DFT results

We ran r2SCAN on RbSc3O5 [Pnma] and found that its mean atomic volume is 14.0 Å³ per atom.
When La3AlTiSe7 [P63] is calculated with r2SCAN+rVV10 shifted to the HSE06 gap, the long-wavelength index of refraction is 2.85, the optical permittivity ε_opt is 8.13, the n(589 nm) is 2.65, the birefringence Δn at long wavelengths is 0.566, the optical birefringence at 589 nm is 0.754 and the direct absorption onset at α = 1 μm⁻¹ is 1.34 eV.
We ran r2SCAN+rVV10 on C13H19NO2 [Cc] and found that its nearest-neighbour bond length d(H–O) is 1.00 Å, its nearest-neighbour bond length d(C–H) is 1.08 Å, its nearest-neighbour bond length d(C–O) is 1.35 Å, its C–C nearest-neighbor distance is 1.39 Å and its nearest-neighbour bond length d(C–N) is 1.47 Å.
When KLaP4O12 [P21] is calculated with HSE06, the calculated bandgap energy is 7.41 eV.
We ran r2SCAN+U on BaCs3F9Ni2 [P-3m1] and found that its hole effective mass in the ab plane is 34 m0.
We ran r2SCAN on Nb3Mn8In [Cm] and found that its Mn–Mn nearest-neighbor distance is 2.42 Å, its Nb–Nb nearest-neighbor distance is 2.79 Å, its nearest-neighbour bond length d(Nb–Mn) is 2.85 Å and its nearest-neighbour bond length d(Mn–In) is 2.89 Å.
When CdI2S6 [C2/m] is calculated with r2SCAN+rVV10, the E_form is -0.20 eV atom⁻¹.
When BeBrI [Ima2] is calculated with r2SCAN+rVV10, the zz component of the Be electric-field-gradient tensor in its principal axis system is 0.03 ×10²¹ V/m², the Be-site field-gradient asymmetry parameter is 0.78, the magnitude of CQ(Be) is 0.039 MHz, the highest NQR transition frequency for Be is 0.021 MHz, the zz component of the I electric-field-gradient tensor in its principal axis system is -33.8 ×10²¹ V/m² and the I-site field-gradient asymmetry parameter is 0.27.
When La2Pd6SiB [R-3m] is calculated with r2SCAN, the lightness (L*) is 75, the CIELAB a* (+ red, − green) is -2, the b* is 6 and the metric chroma C*ab is 6.
We ran r2SCAN+U+rVV10 on AgBr6K2Mo [R-3m] and found that its nearest-neighbour bond length d(Mo–Br) is 2.61 Å, its nearest-neighbour bond length d(Ag–Br) is 2.78 Å and its nearest-neighbour bond length d(K–Br) is 3.51 Å.
We ran r2SCAN+rVV10 on Cl3InZn [P1] and found that its mean net atomic charge of Zn from Bader analysis is 1.17 e, its mean net atomic charge of In from Bader analysis is 0.81 e and its mean net atomic charge of Cl from Bader analysis is -0.66 e.
We ran HSE06 on CuLaO3Rb [C2/m] and found that its calculated bandgap energy is 3.29 eV.